r2SCAN+rVV10 run on monoclinic (P21/c) HfO2 with Sn on 18.8% of the cation sites, stress-free, one quasi-random Hf26Sn6O64 cell finished: mean Bader net atomic charge on tin = 2.61 e, mean Bader net atomic charge on hafnium = 2.73 e, mean Bader net atomic charge on oxygen = -1.35 e